Simulation summary

| compound | symmetry | case | method | remark | result |
|---|---|---|---|---|---|
| F-decorated O vacancy near the interface of amorphous HfO₂ on amorphous InGaZn₄O₇ | - | depth in a-HfO₂ = 5.4 Å, relative to interface 1 | DFT-r2SCAN | one site in one model; the defect moves or rebonds away from this site; a lower structure may be missing; not checked against measurements | energy change on passivation, atoms exchanged with F₂ molecules, Fermi level at midgap of amorphous InGaZn₄O₇ (negative if exothermic) -2.55 eV; ΔE_pass for HF → passivated defect + 1/2 H₂, EF at midgap of a-InGaZn₄O₇ (negative = exothermic) 0.27 eV |
| alpha-quartz SiO₂ | P3₂21, #154 | Fᵢ–Ge_{Si}, charge 0, spin 1/2, about C1 symmetry, nucleus: Si with 4 O at 1.60 to 1.63 Å, 2.93 Å from the atom with the most spin | DD-PBE0 on HSE06 geometries | HSE06, which gave the structure, may spread the hole too far | site spin magnetisation (Voronoi-cell integration) -0.001 electrons |
| a-InGaZnO (In:Ga:Zn = 4:1:1) | - | O atom (bonded to 1 In and 2 Ga at 1.88 to 2.30 Å), quenched structure 1, no defects | DFT-r2SCAN | such values missed their lab check; a learned potential made the glass | C_Q(¹⁷O) 3.99 MHz; asymmetry ηQ of the quadrupole coupling tensor 0.38 |
| monoclinic P21/c HfO₂ with 6.25% cation-site Er doping and 1.56% of O sites vacant for charge compensation | - | lattice-matched to the polar phase's (111) plane under +2% biaxial strain, own minimum-energy orientation, cation disorder from a single Hf₃₀Er₂O₆₃ SQS | r²SCAN+rVV10 | - | ⟨Z*⟩ of Er 3.86 e; ⟨Z*⟩ of Hf 5.12 e; ⟨Z*⟩ of O -2.56 e |
| gaseous Mg(NH2)⁻ | - | anion of: amidomagnesium | ωB97M-V//ωB97X-D3(BJ) | - | lowest-energy spin multiplicity 1 |
| freestanding (100)-oriented monoclinic Hf₀.₅Zr₀.₅O₂ (P21/c) thin film with a thickness of 6 cation layers | - | 1 H₂O adsorbed on each side of the slab per 27 Å² cell, alternating Hf and Zr cation planes | r²SCAN+rVV10 | not checked against measurements; sensitive to the arrangement of H; the k-mesh can miss a band edge | E_vac − E_CBM(bulk) averaged over both faces 2.65 eV |
| Sr₅Ti₄O₁₃ (Ruddlesden-Popper) | - | at equilibrium lattice parameters | DFT-PBEsol | not checked against measurements | energy relative to 4 perovskite SrTiO3 + 1 rock-salt SrO -249.3 meV per formula unit |
| WC | P-6m2 | WC-type structure, in shear on (10-10) along [-12-10], other stresses relaxed | DFT-r2SCAN | - | bond distance r_W–C (bond with the largest elongation, shear strain 0%) 2.199 Å; bond distance r_W–C (bond with the largest elongation, shear strain 1.4%) 2.204 Å; bond distance r_W–C (bond with the largest elongation, shear strain 3.5%) 2.212 Å; bond distance r_W–C (bond with the largest elongation, shear strain 7%) 2.226 Å; bond distance r_W–C (bond with the largest elongation, shear strain 10.5%) 2.241 Å; bond distance r_W–C (bond with the largest elongation, shear strain 14%) 2.255 Å |
| bare α-Al2O3(0001) | - | reaction H2S → SH* + H* (dissociative adsorption), 1.37 nm² cell | HSE06-D3(BJ)//r²SCAN+rVV10 | not checked against measurements | binding energy before reaction (negative if bound) -1.07 eV; E_rxn (product vs. separated reactants) -1.58 eV; reaction energy for the lowest-energy site found, from separated reactants to product -1.69 eV |
| amorphous Si₃N₄, surface groups: 4.3 NH₂/nm² + 4.3 NH/nm² | - | reaction Mo(CO)6 → MoC6O6(NH2)* (in which the surface's Si-N bond parts, with what it took from the surface in brackets) at a full inhibitor layer of benzenethiol (bound by PhSH + NH2* → C6H5S* + NH3; 3.4 per nm²), at a gas pressure of 10 Pa, in a 1.16 nm² simulation cell | transition-state theory on r²SCAN+rVV10 | not checked against measurements; its edge-sharing tetrahedra may be unusually reactive; one patch of a glass that a learned potential made; the slab has a lower form; with estimated vibrations | log₁₀ of the Arrhenius prefactor for the surface reaction starting from the adsorbed state, in s⁻¹, at 250 °C 12.2; log10 of the rate constant from the adsorbed state in s⁻¹ at 250 °C -15.9 |
| reaction SiCH₃* + H* → CH₄* + Si* on Ru(0001) | - | - | optB88-vdW//rev-vdW-DF2 | not checked against measurements | ΔE of reaction with adsorbates at infinite separation 0.71 eV |
| wurtzite AlN with 25% Sc on the cation sublattice, the Sc atoms filling neighboring basal planes in turn | - | Al₃₆Sc₁₂N₄₈ supercell, zero stress | r²SCAN+rVV10 | - | √(C33^D/ρ) 9.99 km/s |